Calculated properties

Within LAK, Sc₂Ni in Fd3̄m, no. 227 (r2SCAN structure) is found to have a ballistic conductance per area (across the (001) plane) of 0.247 ×10¹⁵ S/m², a ballistic conductance per area (across the (110) plane) of 0.258 ×10¹⁵ S/m² and a ballistic conductance per area (across the (111) plane) of 0.257 ×10¹⁵ S/m².